[PET-OMat-S (machine-learned potential)] rhombohedral Rh4Ni [R-3m] (remark: without LO-TO splitting): highest optical phonon frequency at Γ = 253 1/cm
[r2SCAN meta-GGA] orthorhombic ZrMoGe4 [F222], on the lattice of TiMoGe4: electronic density of states near the Fermi level (within about 0.2 eV) = 0.326 states/eV per atom
[DFT (PBEsol)] orthorhombic Cr2CuN [Pmmn]: electronic density of states near the Fermi level (within about 0.2 eV) = 0.847 states/eV per atom
[DFT (PBEsol)] tetragonal Fe4Co2PdNi [P4mm], at 2 GPa: theoretical electronic band gap = 0.00 eV
[r2SCAN meta-GGA] tetragonal HfZnPd6 [P4/mmm]: volume per atom = 15.2 Å³/atom
[r²SCAN+D3(BJ)] monoclinic ordered Zn0.25Hg0.75P2 [C2/m], +1.5% biaxial strain in the (100) plane: unit-cell parameter b = 6.672 Å, mean NN distance = 2.292 Å, shortest Hg–neighbor distance in the first coordination shell = 2.472 Å, longest Hg bond length in the first coordination shell = 2.485 Å
[DFT (PBEsol)] Hf2Zr2Al3 [P6/mmm], +2% biaxial strain in the (0001) plane, other dimensions held: electronic density of states near the Fermi level (within about 0.2 eV) = 0.520 states/eV per atom, E_strained − E_unstrained = 12.19 meV atom⁻¹, average in-plane stress (tensile positive) = 5.163 GPa
[r2SCAN meta-GGA] trigonal Nb4IrRhAl6 [P-3m1]: E_form = -0.70 eV atom⁻¹
[r2SCAN meta-GGA] orthorhombic YAlGeO5 [Pbam], +4.5% biaxial strain in the (010) plane (remark: doubtful): hole conductivity effective mass (directional harmonic mean) = 3.509 mₑ
[r2SCAN meta-GGA] monoclinic Tl2PbZn2S4 [C2/m], on the lattice of Cs2PbZn2S4: hole conductivity effective mass (directional harmonic mean) = 0.945 mₑ
[SevenNet-l3i5 (machine-learned potential)] tetragonal MnCuSn [I4mm], at 8 GPa (remark: doubtful: it relaxed to a cell whose proportions differ from the given one's by over 8%): volume per atom = 14.9 Å³/atom
[DFT (PBEsol)] tetragonal FePd6Sb [P4/mmm], +3% biaxial strain in the (001) plane, other dimensions held: net magnetic moment μ = 0.58 μB per atom